{"formula": "amorphous Ga-Zn oxide (Ga:Zn = 1:2)", "case": "O atom (bonded to 4 Zn; 3.96 Å from the defect) at interstitial H (charge +1; as a hydroxyl; nearest metals Zn at 2.5 Å, Zn at 2.5 Å, Zn at 2.7 Å, Zn at 2.9 Å and Zn at 3.2 Å)", "xc": "r²SCAN", "remark": "such values missed their lab check; a learned potential made the glass; includes a lasting rearrangement of the glass", "quadrupole coupling C_Q of ¹⁷O [MHz]": 2.23, "field-gradient asymmetry η": 0.62}
{"formula": "amorphous SiOₓ with x = 1.75 (modelled as Si40O70)", "case": "reaction Si-O + HF → Si-F + H-O of one molecule with one Si-O bond, at one 1.63 Å bond picked for a low transition state, with the attacked Si bonded to 4 O, and the leaving O to 2 Si at an angle of 119° to the bond", "xc": "rev-vdW-DF2 on r²SCAN+rVV10 geometries", "remark": "barely checked against measurements; the glass is a bond-switching model; probably about 0.2 eV too low, to judge by coupled cluster on molecules; the attacked bond doesn't fully break", "transition-state energy (relative to the free gas and the empty glass) [eV]": 0.45, "activation barrier (from the molecule's lowest state beside the bond) [eV]": 0.69}
{"formula": "gas-phase elimination of atomic hydrogen from GeH2Cl⁺ yielding GeHCl⁺", "xc": "ωB97M-V//ωB97X-D3(BJ)", "remark": "not checked against measurements", "dissociation energy at 0 K [eV]": 3.26}
{"formula": "2H-phase WS2 (P63/mmc) with 3.12% Ta-for-W substitution (dopant concentration 5.7×10²⁰ cm⁻³)", "case": "bulk layered compound, periodic impurities in the neutral charge state, lattice vectors from r2SCAN+rVV10 before doping, SOC off", "xc": "HSE06 on r²SCAN+rVV10 geometries", "remark": "not checked against measurements", "number of free holes per dopant": 1, "calculated band gap of the undoped host [eV]": 1.576}
{"formula": "GaN (wurtzite), In content 8.33% of cation sites", "case": "(0001)-oriented film at +3% biaxial strain, single Ga44In4N48 special quasirandom structure", "xc": "GGA-PBEsol", "remark": "not checked against measurements", "longitudinal sound speed along c at open circuit [km/s]": 7.31}
{"formula": "TaO(OH)3(H2O)2 + C4H6O5 = Ta(C4H4O5)(OH)3(H2O) + 2 H2O (aqueous)", "case": "ligand, in any protonation state: L-malate", "xc": "ωB97M-V/SMD//B3LYP-D4 with no outer waters", "remark": "not checked against measurements, and ωB97M-V/SMD's mean absolute error on binding constants is 8.1 log units", "log10 of the equilibrium constant at 25 °C": 10.8, "standard Gibbs energy of reaction at 25 °C [kJ/mol]": -61.8}
{"formula": "amorphous phase of InGaZnO4 (270 K/ps quench)", "case": "Ga atom (neighbours O at 1.81, 1.89, 1.95 and 2.17 Å; H at 1.58 Å; nearest metal Zn at 2.88 Å; 1.58 Å from the defect) at interstitial H (charge -1; as H on metal; nearest metals Ga at 1.6 Å, Ga at 2.2 Å, In at 2.2 Å, Ga at 2.8 Å and Zn at 3.0 Å)", "xc": "LAK ΔSCF on r²SCAN geometries", "remark": "not checked against measurements; a learned potential made the glass; usually not the lowest form at this charge; without the cell's charged background, about 0.2 eV higher per unit of positive charge", "core-level Ga 2p binding-energy shift (relative to its element's mean in the defect-free film) [eV]": -0.30}
{"formula": "amorphous SiO2 with 4.1 OH per nm²", "case": "reaction O-[C4H12NSi]* + HfCl4 → O-HfCl3* + [C4H12NSi]Cl at a full inhibitor layer of bis(dimethylamino)dimethylsilane (bound by SiMe2(NMe2)2 + H* → SiC4H12N* + C2H7N; 2.1 per nm²), 1.45 nm² cell", "xc": "rev-vdW-DF2//r²SCAN+rVV10", "remark": "not checked against measurements; one patch of a glass that a learned potential made; other bonds change too; the slab has a lower form", "reaction energy (from the separated reactants to the adsorbed products) [eV]": -0.52, "reaction energy (from the separated reactants to the separated products) [eV]": 0.01}
{"formula": "interstitial O in amorphous In-Ga oxide (In:Ga = 2:1)", "case": "charge -1, with O bonded to Ga at 1.93 Å, Ga at 1.97 Å, In at 2.26 Å", "xc": "r²SCAN", "remark": "a learned potential made the glass", "Bader charge of that O [e]": -1.02}
{"formula": "Si-N bond scission by aqueous HCl in Si(OH)3-NH2 (a model cluster for Si3N4)", "case": "associative reaction path, 1 M etchant as a preformed complex, 3 added explicit waters", "xc": "ωB97M-V/SMD//B3LYP-D4", "remark": "this method missed its lab check; ωB97M-V's Si-N barriers are far below those from measured etch rates", "Gibbs energy barrier at 25 °C (largest rise from the reactants or any minimum reached first) [kJ/mol]": 43.5, "log10 of the Eyring rate per bond in s⁻¹ (25 °C, 1 mol/L of preassociated etchant)": 5.2}
{"formula": "Sn on Ga's site with added H near the interface of amorphous HfO2 on amorphous InGa3Zn2O8", "case": "6.3 Å into the amorphous InGa3Zn2O8 from interface 1", "xc": "HSE", "remark": "one site in one model; not checked against measurements", "binding energy (positive if bound) relative to interstitial H 4.9 Å into the amorphous InGa3Zn2O8 (Fermi level at the VBM of amorphous InGa3Zn2O8) [eV]": -0.31, "binding energy (positive if bound) relative to interstitial H 4.9 Å into the amorphous InGa3Zn2O8 (Fermi level at mid-gap of amorphous InGa3Zn2O8) [eV]": -0.31, "binding energy (positive if bound) relative to interstitial H 4.9 Å into the amorphous InGa3Zn2O8 (Fermi level at the CBM of amorphous InGa3Zn2O8) [eV]": -0.31}
{"formula": "bare TiN(100)", "case": "reaction HfCp(NMe2)3 → Hf(C5H5)(NMe2)2* + NMe2* (HfCp(NMe2)3 = (cyclopentadienyl)tris(dimethylamido)hafnium), 1.16 nm² cell", "xc": "rev-vdW-DF2//r²SCAN+rVV10", "remark": "not checked against measurements", "reaction energy (from the separated reactants to the adsorbed products, with the surface annealed) [eV]": -1.86}
{"formula": "gaseous GeCl3(NEt2)", "case": "name: trichloro(diethylamino)germane", "xc": "B2GP-PLYP-D3(BJ)//ωB97X-D3(BJ)", "remark": "not checked against measurements", "vertical ionization energy [eV]": 8.90, "adiabatic electron affinity [eV]": 1.31, "anion vertical detachment energy [eV]": 3.02}
{"formula": "β-carborundum", "case": "vacancy on the carbon sublattice, 3C polytype, charge +1, spin 1/2, about Cs symmetry, nucleus: C with 4 Si at 1.86 to 1.90 Å, 3.57 Å from the atom with the most spin, mean of 4 alike", "xc": "PBEsol on HSE06 geometries", "remark": "not a gapped ground state in this method", "isotropic ¹³C hyperfine coupling a [MHz]": 8.57, "axial ¹³C hyperfine coupling b (A∥ = a + 2b) [MHz]": 1.22, "net spin on the atom (in its Voronoi cell) [electrons]": 0.014}
{"formula": "amorphous In-Ga-Zn oxide (In:Ga:Zn = 2:1:1)", "case": "In atom (bonded to 5 O; 3.18 Å from the defect) at an O vacancy (charge +2; the missing O was bonded to 2 In and 2 Zn; nearest metals Zn at 2.2 Å, Zn at 2.4 Å, In at 2.5 Å, In at 2.7 Å and Ga at 2.9 Å)", "xc": "r²SCAN", "remark": "such values missed their lab check, which had only other elements; a learned potential made the glass; includes a lasting rearrangement of the glass; the sign means little, as η is near 1", "quadrupole coupling C_Q of ¹¹⁵In [MHz]": 267, "field-gradient asymmetry η": 0.97}
{"formula": "gas-phase reaction AsEt3 + HF → AsEt2F + C2H6", "xc": "r²SCAN-D4//PBE0-D3(BJ)", "remark": "not checked against measurements; the barrier from the reactants' complex may be much higher", "activation enthalpy at 298 K (one step, from separated reactants) [kJ/mol]": 176.0}